transition-state theory on RPBE//r2SCAN+rVV10 run on Si(111) covered by 1 ML F (one per top Si atom), etch step ClF(g) → Cl (on the site's own Si) + F (on the site's own Si), with the surface's Si-Si (the named bond) and Si-F parted (the first reaction of ClF near the Si-Si back bond of (*Si)3SiF), 1.15 nm^2 surface supercell (remark: r2SCAN+rVV10 missed its lab check on barriers; another bond may react more easily) finished: log10 of the rate of crossing the barrier in s⁻¹ (from the gas at 1 Torr, per free site, 25 °C) = -11.3, log10 of the rate of crossing the barrier in s⁻¹ (from the gas at 1 Torr, per free site, 250 °C) = -5.1, log10 of the rate of crossing the barrier in s⁻¹ (from the gas at 1 Torr, per free site, 600 °C) = -1.6
transition-state theory on RPBE//r2SCAN+rVV10 run on α-cristobalite SiO2(101) with 4.9 single silanols per nm², reaction O-H* + GeCl4 → O-GeCl3* + HCl (first ligand exchange), 1.63 nm² cell (remark: r2SCAN+rVV10 missed its lab check on barriers; a higher saddle may lie on the way) finished: log10 of the rate of crossing the barrier in s⁻¹ (from the gas at 1 Torr, per free site, 100 °C) = -18.1, log10 of the rate of crossing the barrier in s⁻¹ (from the gas at 1 Torr, per free site, 200 °C) = -14.1, log10 of the rate of crossing the barrier in s⁻¹ (from the gas at 1 Torr, per free site, 300 °C) = -11.5, log10 of the rate of crossing the barrier in s⁻¹ (from the gas at 1 Torr, per free site, 400 °C) = -9.7
transition-state theory on HSE06-D3(BJ)//r2SCAN+rVV10 run on β-Si3N4(0001) surface with 6.0 NH2/nm² and 6.0 NH/nm², reaction N-H* + WF6 → N-WF5* + HF (first ligand exchange), periodic surface cell, 1.50 nm² (remark: r2SCAN+rVV10 missed its lab check on barriers; other bonds change too) finished: log10 of the rate of crossing the barrier in s⁻¹ (from the gas at 1 Torr, per free site, 200 °C) = 0.9, log10 of the rate of crossing the barrier in s⁻¹ (from the gas at 1 Torr, per free site, 300 °C) = 0.9, log10 of the rate of crossing the barrier in s⁻¹ (from the gas at 1 Torr, per free site, 400 °C) = 0.8, log10 of the rate constant of crossing the barrier in s⁻¹ (from the adsorbed state, 100 °C) = 0.2, log10 of the rate constant of crossing the barrier in s⁻¹ (from the adsorbed state, 200 °C) = 2.9, log10 of the rate constant of crossing the barrier in s⁻¹ (from the adsorbed state, 300 °C) = 4.7
transition-state theory on r2SCAN+rVV10 run on otherwise H-saturated Ge(001)(2×1), reaction C2H4(g) → C2H4* (addition to dangling bonds; one C atom bonds to each site) at the two atoms of one dimer (bare Ge and bare Ge), periodic surface cell, 2.56 nm² (remark: this method missed its lab check on barriers) finished: log10 of the rate of crossing the barrier in s⁻¹ (from the gas at 1 Torr, per free site, 300 °C) = 4.7, log10 of the rate of crossing the barrier in s⁻¹ (from the gas at 1 Torr, per free site, 400 °C) = 4.3, log10 of the rate of crossing the barrier in s⁻¹ (from the gas at 1 Torr, per free site, 500 °C) = 4.0, log10 of the rate constant of crossing the barrier in s⁻¹ (from the adsorbed state, 300 °C) = 9.9, log10 of the rate constant of crossing the barrier in s⁻¹ (from the adsorbed state, 400 °C) = 10.3, log10 of the rate constant of crossing the barrier in s⁻¹ (from the adsorbed state, 500 °C) = 10.5
transition-state theory on rev-vdW-DF2//r2SCAN+rVV10 run on clean Ge(001)-(2×1) surface with Si as the topmost atomic layer, reaction Si2H6(g) → Si2H5* + H* (dissociative adsorption) at the two atoms of one dimer (bare Si and bare Si), periodic surface cell, 2.56 nm² (remark: r2SCAN+rVV10 missed its lab check on barriers) finished: log10 of the rate of crossing the barrier in s⁻¹ (from the gas at 1 Torr, per free site, 300 °C) = 3.1, log10 of the rate of crossing the barrier in s⁻¹ (from the gas at 1 Torr, per free site, 400 °C) = 2.8, log10 of the rate of crossing the barrier in s⁻¹ (from the gas at 1 Torr, per free site, 500 °C) = 2.6, log10 of the rate constant of crossing the barrier in s⁻¹ (from the adsorbed state, 300 °C) = 9.5, log10 of the rate constant of crossing the barrier in s⁻¹ (from the adsorbed state, 400 °C) = 9.8, log10 of the rate constant of crossing the barrier in s⁻¹ (from the adsorbed state, 500 °C) = 10.0